First-principles data

1. bilayer-stepped 4H-SiC(000-1):H surface, reaction SiH4(g) + H* → SiH3* + H2(g) (exchange with a surface group; the molecule's Si atom gives one of its own H atoms to the leaving group, and takes the surface's) at a surface Si atom at a step's edge, 2.62 nm² cell: transition-state theory on ωB97M-V//r2SCAN+rVV10 with a CCSD(T) cluster correction (remark: not checked against measurements) log10 of the reaction rate per free site in s⁻¹ from the gas at 1 Torr and 1100 °C -2.8, log10 of the reaction rate per free site in s⁻¹ from the gas at 1 Torr and 1350 °C -1.4, log10 of the reaction rate per free site in s⁻¹ from the gas at 1 Torr and 1600 °C -0.4
2. trigonal Ta2N (P-31m, no. 162), migration of the Mo interstitial: r2SCAN (remark: not checked against measurements; a lower, disordered structure isn't counted) in-plane migration barrier, (001) plane 0.89 eV, 3D migration barrier 0.99 eV, solution energy at the highest saddle point, relative to bulk Mo 9.26 eV
3. the gas-phase dissociative electron attachment e⁻ + SiF2(NH3) → SiF(NH3) + F⁻: ωB97M-V//ωB97X-D3(BJ) (remark: not checked against measurements) thermochemical reaction threshold ΔE(0 K) 3.21 eV
4. otherwise clean Si(001)-2×1, with its top layer of Ge, reaction C2H5* → H* + C2H4(g) (β-hydride elimination; the group's β H atom goes to a surface Ge atom that is two bonds from its site) at the two atoms of one dimer (Ge-C2H5 and Ge-H), 2.36 nm² cell: RPBE//r2SCAN+rVV10 (remark: not checked against measurements; a state with two lone dangling bonds may have a lower, spin-polarized form) reaction energy to the adsorbed products, before desorption 1.35 eV
5. aqueous cleavage of the Si-N bond of SiF3-N(SiH3)2 (a cluster model of silicon nitride) by water (helped by NH4⁺), 3 further explicit waters, etchant at 1 mol/L, associative path: r2SCAN-D4/SMD//B3LYP-D4 (remark: this method missed its lab check) ΔG(separated reactants → reactant complex) at 25 °C 29.0 kJ/mol, G_rel of the 1st TS (forming Si–O bond, 25 °C, zero at separated reactants) 38.5 kJ/mol, relative Gibbs energy of intermediate 1 (adduct, 25 °C, separated reactants = 0) 11.8 kJ/mol, free energy of intermediate 2 (an adduct) with respect to the isolated reactants at 25 °C 9.2 kJ/mol, ΔG(TS3, H transfer) vs. separated reactants at 25 °C 29.0 kJ/mol, G(INT3, adduct) − G(separated reactants) at 25 °C 12.3 kJ/mol
6. the gas-phase ligand exchange TiI4 + SiH3N(CH3)2 → Ti(N(CH3)2)I3 + SiH3I: PBE0-D3(BJ)//ωB97X-D3(BJ) (remark: not checked against measurements) H(TS) − H(separated reactants) at 298 K on the singlet (S = 0) surface 43.5 kJ/mol
7. gaseous RuF(CO)4, name: tetracarbonylfluororuthenium: binary-encounter-Bethe (BEB) theory on Hartree-Fock orbitals with an ωB97M-V threshold (remark: not checked against measurements; Hartree-Fock's electronic state may differ from DFT's) total cross section for ionization by electron impact at 8 eV 0.00899 Å², total cross section for ionization by electron impact at 10 eV 0.171 Å², total cross section for ionization by electron impact at 12 eV 0.363 Å², total cross section for ionization by electron impact at 15 eV 1.07 Å², total cross section for ionization by electron impact at 20 eV 2.93 Å², total cross section for ionization by electron impact at 30 eV 7.68 Å²
8. an isolated pair of neutral Xe and Hf atoms, lowest electronic state found, positive if the Hf end is positive: scalar-relativistic r2SCAN dipole moment with the atoms 2.6 Å apart -2.57 D, dipole moment with the atoms 2.8 Å apart -2.37 D, dipole moment with the atoms 3 Å apart -2.04 D, dipole moment with the atoms 3.25 Å apart -1.56 D, dipole moment with the atoms 3.5 Å apart -1.11 D